{"formula": "(01-12) surface of GaF₃ with one extra GaF₃ unit", "case": "reaction Ga* + 3 F* + 2 HNMe2(g) → GaF(NMe2)2(g) + 2 HF(g) at the added Ga atom (originally bonded to 6 F), 2.01 nm² cell", "xc": "RPBE//r2SCAN+rVV10", "remark": "r2SCAN+rVV10 missed its lab check on which materials etch", "overall reaction energy per atom removed [eV]": 1.92}
{"formula": "Ga-Zn-O in the amorphous phase (Ga:Zn at. ratio 2:1)", "case": "O atom (bonded to 2 Ga and 1 Zn; 3.51 Å from the defect) at interstitial H (charge +1; as a hydroxyl; nearest metals Zn at 2.3 Å, Ga at 2.4 Å, Ga at 2.9 Å, Zn at 3.0 Å and Ga at 3.1 Å)", "xc": "LAK on r2SCAN geometries", "remark": "such values missed their lab check; a learned potential made the glass; includes a lasting rearrangement of the glass", "quadrupole coupling C_Q of ¹⁷O [MHz]": 4.93}
{"formula": "anatase TiO₂", "case": "N_O-N_O, charge -1, spin 1/2, about C1 symmetry, nucleus: Ti with 5 O at 1.92 to 2.00 Å and 1 N at 1.97 Å, 1.97 Å from the atom with the most spin", "xc": "r2SCAN on HSE06 geometries", "remark": "this charge is never the stable one; in a test radical the isotropic part was over 25% off the all-electron value", "isotropic ⁴⁷Ti hyperfine coupling a [MHz]": 5.91, "axial ⁴⁷Ti hyperfine coupling b (A∥ = a + 2b) [MHz]": 0.21}
{"formula": "H2O adsorbed on Ru(0001) precovered with 1.3 hfac per nm²", "case": "1.59 nm² cell, hfac: hexafluoroacetylacetonate", "xc": "rev-vdW-DF2", "remark": "this method missed its lab check on clean surfaces; the clean surface's cell may differ in width", "change in adsorption energy from the clean surface (positive if weaker) [eV]": -0.58}
{"formula": "tin interstitial in amorphous ZrB₂", "case": "relaxed from the largest voids, mean over sites", "xc": "r²SCAN", "remark": "this method missed its lab check; a learned potential made the glass; other atoms move most in some hops; single hops understate the barrier to diffusion", "barrier of the easiest single hop [eV]": 3.24, "solution energy at the easiest hop's saddle (against bulk Sn) [eV]": 5.17}
{"formula": "amorphous Ga-Zn oxide (Ga:Zn = 1:2)", "case": "O atom (bonded to 2 Ga and 1 Zn; 3.45 Å from the defect) at an O vacancy (charge +2; the missing O was bonded to 1 Ga and 2 Zn; nearest metals Ga at 1.9 Å, Zn at 2.6 Å, Zn at 3.0 Å, Ga at 3.0 Å and Zn at 3.6 Å)", "xc": "LAK on r2SCAN geometries", "remark": "such values missed their lab check; a learned potential made the glass", "quadrupole coupling C_Q of ¹⁷O [MHz]": 4.19}
{"formula": "Ruddlesden–Popper (RP) compound Sr₄Hf₃O₁₀", "case": "(001) film at 0% biaxial strain, space group P21/c, the ideal Ruddlesden-Popper cell's axes a ≤ b", "xc": "GGA-PBEsol", "remark": "the same calculation in r2SCAN+rVV10 missed its lab check; the Ruddlesden-Popper cell can't hold tilts that may lower it; r2SCAN+rVV10 missed a lab check of how strain shifts anatase's soft mode", "soft-mode frequency along a [cm-1]": 120, "soft-mode frequency along b [cm-1]": 120, "soft-mode frequency along c [cm-1]": 143, "soft-mode share of the ionic permittivity along a": 0.17, "soft-mode share of the ionic permittivity along b": 0.17, "soft-mode share of the ionic permittivity along c": 0.17}
{"formula": "rhombohedral Sb₂Te₃", "sg": "R-3m", "case": "Be_Sb center", "xc": "DD-RSH-CAM", "distance from the Be atom to its nearest neighbour, Te (charge -1) [Å]": 2.39, "displacement of the Be atom from the lattice site (charge -1) [Å]": 1.04}
{"formula": "SiH₂Cl₂* → SiH₂Cl* + Cl* on the Ni-terminated (100) surface of δ-Ni₂Si (b < a < c setting) with 5.7 CO/nm² preadsorbed", "case": "1.05 nm² cell", "xc": "rev-vdW-DF2", "remark": "this method missed its lab check on clean surfaces' barriers; the barrier may be too high, as the path starts above the reactants' lowest state; the saddle has no imaginary mode on a rigid slab; the layer rearranges into a higher form than its reference, and a lower one may exist; the barrier may be too low, as DFT didn't follow the whole path", "energy of the transition state relative to the gas-phase reactant [eV]": -0.31, "energy of the transition state less that on the clean surface, both relative to the gas [eV]": 0.96}
{"formula": "substitutional P on a threefold-coordinated Ge site with three Ge neighbors near the GeO₂/Ge(001) interface", "case": "1.4 Å into the Ge from interface 2", "xc": "HSE", "remark": "one site in one model", "net spin moment (charge state 0) [μB]": 0.00, "length of the P atom's shortest bond, to Ge (charge state 0) [Å]": 2.393, "intrinsic atomic orbital (IAO) charge of the P atom (charge state 0) [e]": -0.10}
{"formula": "cubic BN", "case": "Bᵢ center, net spin 1 μB at charge +2 and 0 μB at charge +1", "xc": "DD-r2SCAN", "remark": "one charge is never the lowest (negative U)", "transition level above valence band (+2/+1) [eV]": 1.61, "transition level below conduction band (+2/+1) [eV]": 5.07}
{"formula": "an N vacancy near the interface of SiO2 on the polar faces of GaN", "case": "0.7 Å into the GaN from interface 2, the N face, (000-1), of GaN against SiO2, at a site bonded to 3 Ga + 1 Si", "xc": "HSE", "remark": "one site in one model; the defect moves or rebonds away from this site; includes a wider rearrangement of the stack; this method missed its lab check; includes rebonding", "mass-weighted displacement ΔQ between the charge states (+3/+1) [amu^½ Å]": 12.4}
{"formula": "In-Ga-Zn oxide (amorphous, 2:1:3 metal atomic ratio)", "case": "O vacancy with one H 3.0 Å away (charge 0; as H on metal; the missing O was bonded to 2 In and 2 Zn; the metals nearest to the vacant site are In at 1.8 Å, Zn at 2.1 Å, Zn at 2.1 Å, Zn at 2.5 Å and Zn at 3.4 Å)", "xc": "HSE06 on r2SCAN geometries", "remark": "not checked against measurements; a learned potential made the glass; the structure isn't a minimum in HSE06; this form is never the stable one in HSE06", "standard deviation of the whole ESR pattern from In, Ga and H hyperfine splittings [mT]": 335.3, "standard deviation of the whole ESR pattern from In, Ga and H hyperfine splittings (without the nucleus that adds most) [mT]": 9.9, "participation ratio of the spin (as a share of a cell of about 160 atoms)": 0.047}
{"formula": "reaction AlCl3* → AlCl2* + Cl* on Al/Sc-terminated Al3Sc(111) precovered with 2.5 (MeCp) per nm²", "case": "2.03 nm² cell", "xc": "rev-vdW-DF2", "remark": "this method missed its lab check on clean surfaces' barriers; the saddle has no imaginary mode on a rigid slab; the surface itself rearranges; the layer rearranges into a higher form than its reference, and a lower one may exist; may include a further rebuilding of the surface; the clean surface's cell may differ in width", "energy of the transition state less that on the clean surface, both relative to the gas [eV]": 0.37}
{"formula": "2H-MoSe2 (P63/mmc) with P on 1% of the Se sites (3.2×10²⁰ cm⁻³)", "case": "bulk layered crystal, periodic array of neutral dopants, at the undoped r2SCAN+rVV10 lattice, no spin-orbit coupling", "xc": "LAK on r2SCAN+rVV10 geometries", "remark": "not checked against measurements", "magnetic moment per dopant [μB]": 0.20, "magnetic moment on P [μB]": 0.02, "magnetic moment on P's neighbors [μB]": 0.07}
{"formula": "rutile TiO₂ with 2 W_Ti + 1 V_Ti per 16 f.u.", "case": "lowest arrangement found, stress-free, space group Fmmm, the ideal rutile cell's axes a ≤ b", "xc": "DFT-LDA", "remark": "the same calculation in PBEsol on the r2SCAN+rVV10 structure missed its lab check", "optical permittivity along a": 7.19, "optical permittivity along b": 7.19, "optical permittivity along c": 8.01}
{"formula": "Cu(111) (clean surface)", "case": "surface Cu atom (bonded to 9 Cu, and to N of the adsorbate; 0.2 Å above the adsorbate-free surface's top heavy atom) beside intact adsorbed SiH2(NEt2)2, coverage 0.67 per nm²", "xc": "r2SCAN+rVV10", "shortest bond length Cu-Cu [Å]": 2.50, "longest bond length Cu-Cu [Å]": 2.62, "bond length Cu-N (to the adsorbate) [Å]": 2.24}
{"formula": "gaseous ZnEtCl", "case": "name: chloro(ethyl)zinc", "xc": "binary-encounter-Bethe (BEB) theory on G0W0 levels//ωB97X-D3(BJ)", "remark": "not checked against measurements", "total electron-impact ionization cross section at 12 eV [Å²]": 0.344, "total electron-impact ionization cross section at 15 eV [Å²]": 1.74, "total electron-impact ionization cross section at 20 eV [Å²]": 4.46, "total electron-impact ionization cross section at 30 eV [Å²]": 8.38, "total electron-impact ionization cross section at 50 eV [Å²]": 11.6, "total electron-impact ionization cross section at 70 eV [Å²]": 12.3}
{"formula": "aqueous [Cd(C2O4)2(H2O)2]²⁻", "case": "distorted octahedral, singlet, ligand bound by 4 carboxyl O; ligand, in any protonation state: oxalate", "xc": "ωB97M-V/SMD//B3LYP-D4 with no outer waters", "lowest Wiberg bond order from Cd to the ligand's carboxyl O": 0.11, "highest Wiberg bond order from Cd to the ligand's carboxyl O": 0.12, "lowest Wiberg bond order from Cd to water": 0.08, "highest Wiberg bond order from Cd to water": 0.09}
{"formula": "the reaction Ti(CH3)Cl2* → Ti(CH3)Cl* + Cl* on Si/Ti-terminated C54-TiSi2(131) (axes a < b < c)", "xc": "r2SCAN+rVV10//rev-vdW-DF2", "remark": "this method puts whole depositions too far uphill", "reaction energy (each species adsorbed separately) [eV]": -0.07}
{"formula": "amorphous In-Ga-Zn oxide (In:Ga:Zn = 10:1:1)", "case": "In atom (bonded to 4 O; 3.79 Å from the defect) at interstitial H (charge +1; as a hydroxyl; nearest metals In at 2.4 Å, In at 2.6 Å, In at 2.7 Å, In at 2.8 Å and In at 3.1 Å)", "xc": "HSE06 on r2SCAN geometries", "remark": "such values missed their lab check, which had only other elements; a learned potential made the glass", "quadrupole coupling C_Q of ¹¹⁵In [MHz]": -229}
{"formula": "Mo/Mo(110), single adatom at a close-packed step with alternating Mo and Ni edge atoms", "xc": "transition-state theory on r2SCAN+rVV10 with PBEsol's prefactor", "remark": "this method missed its lab check on barriers; the adatom is metastable, as it's lower once it enters or rearranges the surface; the slab's magnetism may be an artefact; the added element's arrangement is assumed; the prefactor is assumed, and may be tenfold off", "rate per path of descending the step by exchange (25 °C) [s⁻¹]": 1.6e+07, "rate per path of descending the step by exchange (100 °C) [s⁻¹]": 1.7e+08, "rate per path of descending the step by exchange (250 °C) [s⁻¹]": 2.5e+09, "rate per path of descending the step by exchange (400 °C) [s⁻¹]": 1.1e+10}
{"formula": "ferroelectric LiTaO₃", "case": "Cᵢ center, in the growth that favours it most, with chemical potentials relative to the elements of 0 eV for C", "xc": "r2SCAN with HSE06 band edges", "remark": "a lower state may be missing; not checked against measurements", "formation energy with Fermi level in mid gap [eV]": 0.82}
{"formula": "zinc-blende Si₀.₅Ge₀.₅", "case": "Ni_Si center, an ordered alloy, charge -1, spin 1/2, about Cs symmetry, nucleus: Si with 4 Ge at 2.40 to 2.42 Å, 3.74 Å from the atom with the most spin, mean of 2 alike", "xc": "DD-PBE0 on HSE06 geometries", "remark": "not the lowest state that a search found; not HSE06's ground state", "net spin on the atom (in its Voronoi cell) [electrons]": 0.017}
{"formula": "Li/Al co-doped rocksalt ZnO with 4.17% Li and 4.17% Al on the cation sites", "case": "stress-free, one quasi-random Zn44Li2Al2O48 cell", "xc": "DFT-LDA", "remark": "the same calculation in r2SCAN+rVV10 missed its lab check", "energy relative to the wurtzite phase [meV per formula unit]": 183.3}
{"formula": "amorphous ZnSnO3", "case": "reaction Sn-O + H2 → Sn-H + H-O of one molecule with one Sn-O bond, at one 2 Å bond picked as typical, with the attacked Sn bonded to 5 O, and the leaving O to 2 Sn and 1 Zn at angles of 126° and 132° to the bond", "xc": "r2SCAN on r2SCAN+rVV10 geometries", "remark": "the same calculation in r2SCAN+rVV10 missed its lab check on reaction energies; a learned potential made the glass; the search is unsure in glasses with a metal; reducing the cations instead may be far more favourable; the attacked bond doesn't fully break", "reaction energy (from the free gas and the empty glass, negative if favourable) [eV]": 1.11}
{"formula": "4H-SiC", "sg": "P63mc", "case": "interstitial Mo, 4H polytype, charge +3, spin 3/2, about C3v symmetry, nucleus: Si with 4 C at 1.88 to 1.91 Å, 3.69 Å from the atom with the most spin, mean of 3 alike", "xc": "PBEsol on HSE06 geometries", "remark": "the ground state is unsure; the isotropic part lacks core polarization", "isotropic ²⁹Si hyperfine coupling a [MHz]": -3.45, "axial ²⁹Si hyperfine coupling b (A∥ = a + 2b) [MHz]": -0.59}
{"formula": "the reaction Ir(MeCp)(chd)* → Ir(chd)* + (MeCp)* on Ir(211) precovered with 7.7 O per nm²", "case": "1.82 nm² cell, chd: 1,3-cyclohexadiene", "xc": "r2SCAN+rVV10//rev-vdW-DF2", "remark": "the same calculation in rev-vdW-DF2 missed its lab check on clean surfaces' barriers; it binds differently on the clean surface; the top lies below the separated reactants or products", "energy of the transition state less that on the clean surface, both relative to the gas [eV]": 1.70}
{"formula": "cubic Dy₂O₃", "case": "Agᵢ center", "xc": "r²SCAN", "remark": "the guest may have taken a host atom's site; this charge state isn't settled", "distance from the Ag atom to its nearest neighbour, O (charge -2) [Å]": 2.45}
{"formula": "HfSiO4", "sg": "I41/amd", "case": "Al on Si's site next to a vacancy of O, charge 0, spin 1/2, about Cs symmetry, nucleus: O with 1 Al at 1.72 Å and 2 Hf at 2.04 to 2.20 Å, 1.72 Å from the atom with the most spin, mean of 2 alike", "xc": "HSE", "principal ¹⁷O hyperfine value (smallest in size) [MHz]": -10.6, "principal ¹⁷O hyperfine value (middle in size) [MHz]": -10.8, "principal ¹⁷O hyperfine value (largest in size) [MHz]": -22.0, "core-polarization part of the isotropic ¹⁷O hyperfine coupling [MHz]": 2.76}
{"formula": "Nb", "sg": "Im-3m", "case": "randomly placed interstitial N atoms, 6.0 per 100 lattice sites", "xc": "GGA-PBEsol", "root-mean-square displacement of the atoms from their lattice sites [Å]": 0.17, "largest principal strain against the perfect crystal at equal volume (in any cell, uncertain by up to 2 points) [%]": 1.9, "mean number of Nb neighbors of an interstitial": 6}
{"formula": "amorphous In-Ga-Zn oxide (In:Ga:Zn = 5:1:3)", "case": "In atom (with a share of the trapped electrons; neighbours O at 2.07, 2.17, 2.21 and 2.23 Å; nearest metal Zn at 3.04 Å; 1.83 Å from the defect) at an O vacancy with one H 3.8 Å away (charge -1; as H on metal; the missing O was bonded to 1 Ga and 2 Zn; the metals nearest to the vacant site are In at 1.6 Å, In at 1.8 Å, Zn at 1.9 Å, Zn at 3.5 Å and In at 3.6 Å)", "xc": "LAK ΔSCF on r2SCAN geometries", "remark": "not checked against measurements; a learned potential made the glass; it may ionize in a larger cell; metals trap two of the electrons, and in HSE06 such forms are almost never as stable as charge +1; without the cell's charged background, about 0.2 eV higher per unit of positive charge", "core-level In 3d binding-energy shift (relative to its element's mean in the defect-free film) [eV]": -0.61}